Computed values

| crystal | case | functional | remark | ΔE_rem (minimum over sites found, any ligands supplied by the surface) [eV] |
|---|---|---|---|---|
| H-terminated 4H-SiC(0001̄) (one H per top C atom) after adsorption of 2.0 H per nm² | removal of one surface atom as SiH4(g), 0.98 nm^2 surface supercell | r²SCAN+rVV10 | not checked against measurements; a rebuilt layer, which a real surface needn't reach; an upper bound; on the hexagonally stacked one of this polytype's two terraces | 5.95 |
| OH/H₂O-terminated AlN(0001) (3:1, one ligand on every top Al) after HF adsorption at 6.0 nm⁻² | removal of one surface atom as AlF3(g), 1.00 nm^2 surface supercell | rev-vdW-DF2//r²SCAN+rVV10 | not checked against measurements; a rebuilt layer, which a real surface needn't reach; an upper bound; the polar slab has an unscreened field; the starting surface has a lower form | 3.94 |
| Ta(110) slab, initially bare, with Cl surface coverage of 9.8 atoms per square nanometre | removal of one surface atom as TaCl5(g), 0.92 nm^2 surface supercell | r²SCAN+rVV10 | not checked against measurements; an upper bound | 8.70 |
| hexagonal La₂O₃(0001), clean at the outset, after O→F exchange of 1.7 O per nm² with 2 F per O removed | removal of one surface atom as LaF3(g), 1.20 nm^2 surface supercell | RPBE//r²SCAN+rVV10 | not checked against measurements; an upper bound | 3.86 |
| initially bare ZrN(100), after adsorbing 4.8 F per nm² | removal of one surface atom as ZrF(g), 0.84 nm² cell | RPBE//r²SCAN+rVV10 | not checked against measurements; an upper bound | 7.08 |
| GaN(101̄0) with one OH on each top Ga and one H on each top N, after adsorption of 4.1 HCl per nm² | removal of one surface atom as NH3(g), 0.99 nm^2 surface supercell | r²SCAN+rVV10 | not checked against measurements; a rebuilt layer, which a real surface needn't reach; an upper bound | 1.78 |
| initially bare NbN(100) after substitution of 2.6 N per nm², each by 3 Cl | removal of one surface atom as NbCl(g), 0.78 nm^2 surface supercell | rev-vdW-DF2//r²SCAN+rVV10 | not checked against measurements; an upper bound | 7.80 |
| W(100) slab, initially bare, with F surface coverage of 30.0 atoms per square nanometre | removal of one surface atom as WF6(g), 0.80 nm^2 surface supercell | rev-vdW-DF2//r²SCAN+rVV10 | not checked against measurements; a rebuilt layer, which a real surface needn't reach; an upper bound; r2SCAN+rVV10's magnetism here may be an artefact | 0.49 |
| Ir(111) slab, initially bare, with O surface coverage of 15.7 atoms per square nanometre | removal of one surface atom as IrO(g), 0.76 nm^2 surface supercell | RPBE//r²SCAN+rVV10 | not checked against measurements; a rebuilt layer, which a real surface needn't reach; an upper bound | 4.86 |
| Ge(111) terminated with 1 ML H (one per top Ge atom) and loaded with 0.8 HF/nm² | removal of one surface atom as GeF(g), 1.25 nm^2 surface supercell | RPBE//r²SCAN+rVV10 | not checked against measurements; a rebuilt layer, which a real surface needn't reach; an upper bound | 3.65 |
| cubic-phase TaN (100) surface, bare before adsorption, with 7.8 × 10¹⁴ O atoms/cm² adsorbed | removal of one surface atom as TaO2(g), 0.77 nm^2 surface supercell | rev-vdW-DF2//r²SCAN+rVV10 | not checked against measurements; a rebuilt layer, which a real surface needn't reach; an upper bound; r2SCAN+rVV10's magnetism here may be an artefact; the starting surface has a lower form | 8.15 |
| initially bare Pd(111), after adsorbing 7.6 Cl per nm² | removal of one surface atom as Pd(g), 0.79 nm² cell | RPBE//r²SCAN+rVV10 | not checked against measurements; an upper bound; its electronic state is in doubt; r2SCAN+rVV10's magnetism here may be an artefact | 3.21 |
| Ru(101̄0) slab, initially bare, with F surface coverage of 8.7 atoms per square nanometre | removal of one surface atom as RuF4(g), 0.92 nm^2 surface supercell | rev-vdW-DF2//r²SCAN+rVV10 | not checked against measurements; an upper bound; its electronic state is in doubt; r2SCAN+rVV10's magnetism here may be an artefact | 6.78 |
| Nb(110) slab, initially bare, with I surface coverage of 9.8 atoms per square nanometre | removal of one surface atom as NbI(g), 0.92 nm^2 surface supercell | r²SCAN+rVV10 | not checked against measurements; a rebuilt layer, which a real surface needn't reach; an upper bound | 5.65 |
| initially bare Rh(100), after adsorbing 7.0 S per nm² | removal of one surface atom as Rh(g), 1.15 nm² cell | rev-vdW-DF2//r²SCAN+rVV10 | not checked against measurements; an upper bound; its electronic state is in doubt; r2SCAN+rVV10's magnetism here may be an artefact | 7.44 |
| TiO₂-terminated (001) face of tetragonal SrTiO₃, bare to begin with, after each of 5.0 O per nm² is replaced by 2 F | removal of one surface atom as SrF2(g), 1.21 nm^2 surface supercell | r²SCAN+rVV10 | not checked against measurements; a rebuilt layer, which a real surface needn't reach; an upper bound; the slab may be too thin | 6.19 |
| Mo(211) slab, initially bare, with Br surface coverage of 2.1 atoms per square nanometre | removal of one surface atom as Mo(g), 0.97 nm^2 surface supercell | RPBE//r²SCAN+rVV10 | not checked against measurements; an upper bound; its electronic state is in doubt; r2SCAN+rVV10's magnetism here may be an artefact | 6.73 |
| initially bare Si0.5Ge0.5(100), with buckled dimers (p(2×2)), after adsorbing 9.8 O per nm² | removal of one surface atom as Ge(g), 1.23 nm² cell | rev-vdW-DF2//r²SCAN+rVV10 | not checked against measurements; a rebuilt layer, which a real surface needn't reach; an upper bound; one random arrangement of the alloy | 6.12 |
| Si(111)–OH (one OH per topmost Si) after F substitution at 2.6 sites per nm² | removal of one surface atom as SiF2(g), 1.15 nm^2 surface supercell | rev-vdW-DF2//r²SCAN+rVV10 | not checked against measurements; an upper bound | 4.12 |
| amorphous Si2N2O with 1.7 NH2, 3.4 OH and 3.4 NH per nm², after adsorbing 3.4 HF per nm² | removal of one surface atom as NH3(g), 1.18 nm² cell | RPBE//r²SCAN+rVV10 | not checked against measurements; a rebuilt layer, which a real surface needn't reach; an upper bound; one patch of a glass that a learned potential made; the starting surface has a lower form | 0.34 |
| initially bare diamond(100), with symmetric dimers (2×1), after adsorbing 7.9 HF per nm² | removal of one surface atom as CF2(g), 1.01 nm^2 surface supercell | HSE06//r²SCAN+rVV10 | not checked against measurements; an upper bound; r2SCAN+rVV10's magnetism here may be an artefact | 8.54 |
| initially bare GaAs(110), after adsorbing 6.7 HCl per nm² | removal of one surface atom as AsCl3(g), 1.35 nm² cell | r²SCAN+rVV10 | not checked against measurements; a rebuilt layer, which a real surface needn't reach; an upper bound | 4.40 |
| amorphous HfO2 with 6.7 OH per nm², after adsorbing 1.7 HCl per nm² | removal of one surface atom as H2O(g), 1.20 nm² cell | RPBE//r²SCAN+rVV10 | not checked against measurements; a rebuilt layer, which a real surface needn't reach; an upper bound; one patch of a glass that a learned potential made | 1.05 |
| rearranged form of bare C54-TiSi₂(001), after adsorbing 11.5 N per nm² | removal of one surface atom as Ti(g), 1.57 nm^2 surface supercell | rev-vdW-DF2//r²SCAN+rVV10 | not checked against measurements; a rebuilt layer, which a real surface needn't reach; an upper bound | 6.82 |